Computed values

| formula | space group | case | functional | remark | result |
|---|---|---|---|---|---|
| Ag2MgSnSe4 | I-4 | - | r2SCAN+rVV10 | without LO-TO splitting | highest optical phonon frequency at Γ 284 1/cm |
| tetragonal lithium ytterbium tetrafluoride | - | - | r2SCAN | - | Li root mean square displacement (1D RMSD) at 298 K 0.113 angstrom; Yb root mean square displacement (1D RMSD) at 298 K 0.074 angstrom; F root mean square displacement (1D RMSD) at 298 K 0.102 angstrom |
| PtIn8O8 | Fm-3m | - | r2SCAN | - | electronic part of the relative permittivity (ε_el) 6.94; ε_ionic 7.46; n 2.63; birefringence Δn 0.000; electronic zero-frequency reflectivity R(0) 0.202; electronic polarizability volume 42.8 Å³ per formula unit |
| ordered BaTe0.75Se0.25 | Cmmm | - | r2SCAN+rVV10 and r2SCAN | - | Fröhlich polaron coupling constant for holes 2.17; h⁺ polaron binding energy 40 meV; h⁺ polaron eff. mass 0.84 mₑ; mean energy of the longitudinal polar phonons 18 meV |
| LiMgO4V | Cmcm | temperature: 300 K | r2SCAN | - | κ_lat (a axis) 8.1 W m-1 K-1; κ_L,b 7.8 W m-1 K-1; LTC along the c-axis 8.9 W m-1 K-1 |
| Al3BrGe3Li4O12 | P-43n | - | r2SCAN | - | highest polar LO phonon frequency 908 1/cm |
| Cu(C4H4N2)(SCN) | P21 | - | r2SCAN and r2SCAN+rVV10 | signs depend on the cell's orientation | linear electrooptic coefficient r32 (ionic term) -1.48 pm/V; linear electrooptic coefficient r22 (ionic term) 0.33 pm/V; linear electrooptic coefficient r43 (ionic term) 0.06 pm/V; linear electrooptic coefficient r12 (ionic term) -1.10 pm/V; linear electrooptic coefficient r61 (ionic term) 2.65 pm/V; linear electrooptic coefficient r52 (ionic term) -0.58 pm/V |
| ZnSnSbAs | R3m | holes | r2SCAN+SOC | The undoped crystal's own electrons and holes change the coefficient by 10 μV/K or more up to 10¹⁹ per cm³ at 300 K, up to 10²⁰ at 600 K and up to 10²⁰ at 900 K, and the second set's often at heavier doping and lower temperature too. Those values, of which some even have their sign reversed, hang on the overlap, and on giving electrons and holes the same relaxation time. r2SCAN can close a real gap. HSE06 gives these bands a gap of 0.24 eV | peak relaxation-time-normalized power factor at 300 K 4.8 ×10¹⁰ W/(m K² s); peak relaxation-time-normalized power factor at 600 K 17 ×10¹⁰ W/(m K² s); peak relaxation-time-normalized power factor at 900 K 30 ×10¹⁰ W/(m K² s) |
| As4Ca3In2 | Pnnm | - | r2SCAN+SOC | The undoped crystal's own electrons and holes change the coefficient by 10 μV/K or more up to 10¹⁸ per cm³ at 900 K, and the second set's often at heavier doping and lower temperature too. Those values hang on the gap, and on giving electrons and holes the same relaxation time. r2SCAN usually makes a gap too narrow. HSE06 gives these bands a gap of 0.82 eV | undoped Seebeck coefficient at 300 K -416 uV/K; undoped Seebeck coefficient at 600 K -228 uV/K; undoped Seebeck coefficient at 900 K -155 uV/K |
| Ca5MnO6 | C2/m | - | r2SCAN+U | - | average vibrational frequency of the calcium atoms 247 1/cm; average vibrational frequency of the manganese atoms 151 1/cm; average vibrational frequency of the oxygen atoms 349 1/cm |
| BaCu2S2 | I4/mmm | - | r2SCAN+SOC | The undoped crystal's own electrons and holes change the coefficient by 10 μV/K or more up to 10¹⁸ per cm³ at 600 K and up to 10¹⁹ at 900 K, and the second set's often at heavier doping and lower temperature too. Those values, of which some even have their sign reversed, hang on the gap, and on giving electrons and holes the same relaxation time. r2SCAN usually makes a gap too narrow. HSE06 gives these bands a gap of 1.45 eV | undoped thermopower S at 600 K with relaxation time inversely proportional to the DOS -607 uV/K; undoped thermopower S at 900 K with relaxation time inversely proportional to the DOS -411 uV/K |
| La2OSe2 | Pnma | temperature: 600 K | r2SCAN+rVV10 | - | κ_lat (a axis) 0.58 W m-1 K-1; κ_L,b 1.9 W m-1 K-1; LTC along the c-axis 1.2 W m-1 K-1 |
| F4MnV | P21/c | - | r2SCAN+U | - | rms displacement of F along the a axis at 298 K 0.115 angstrom; √⟨u_b²⟩ of F at 298 K 0.123 angstrom; rms displacement of F along c at 298 K 0.115 angstrom |
| CdCl2Cs2O6V2 | Cm | - | r2SCAN | signs depend on the cell's orientation | 51 component of the linear electro-optic tensor r 2.30 pm/V; 13 component of the linear electro-optic tensor r 2.28 pm/V; 33 component of the linear electro-optic tensor r 1.64 pm/V; 21 component of the linear electro-optic tensor r 1.16 pm/V; 42 component of the linear electro-optic tensor r 0.99 pm/V; 62 component of the linear electro-optic tensor r 0.98 pm/V |
| In2P4SnZn | I-42m | free holes | r2SCAN+SOC | - | peak relaxation-time-normalized power factor at 300 K 14 ×10¹⁰ W/(m K² s); peak relaxation-time-normalized power factor at 600 K 42 ×10¹⁰ W/(m K² s); peak relaxation-time-normalized power factor at 900 K 75 ×10¹⁰ W/(m K² s) |
| Li3PS4 | Pmn21 | electrons | r2SCAN+SOC | - | Seebeck coefficient α for a doping density of 1e+18/cm³ at 600 K -686 uV/K; Seebeck coefficient α for a doping density of 1e+19/cm³ at 600 K -488 uV/K; Seebeck coefficient α for a doping density of 1e+20/cm³ at 600 K -293 uV/K; Seebeck coefficient α for a doping density of 1e+21/cm³ at 600 K -111 uV/K |